First-principles data

According to HSE06, the (010) surface of ordered In₀.₅Ga₀.₅BAs₂ (P1, #1) (9.2 Å slab) has an average nearest-neighbour interatomic distance of 2.185 Å, a z_max − z_min of the slab's atomic positions of 8.153 Å and a shortest interatomic contact of 2.007 Å. At the PBEsol level, a neutral Ca-on-Cr antisite defect in CaCr₂B₆ (Immm, #71) (27 atoms per supercell) shows a density of electronic states g(E) within roughly 0.4 eV on either side of the Fermi level of 0.362 states/eV per atom. At the r²SCAN-L level, Ti₂NbCN₂ (I4/mmm, #139) (remark: doubtful: it includes the strain energy of another functional's geometry) shows a formation enthalpy of -1.43 eV per atom. At the r2SCAN level, the (110) surface of TiMnRuSn (F4̄3m, #216) (4.3 Å slab) (remark: doubtful) shows a density of electronic states g(E) within roughly 0.2 eV on either side of the Fermi level of 0.566 states/eV per atom, a near-E_F spin polarization of -6.64 % and a max. atomic spin moment m_s of 3.502 μ_B.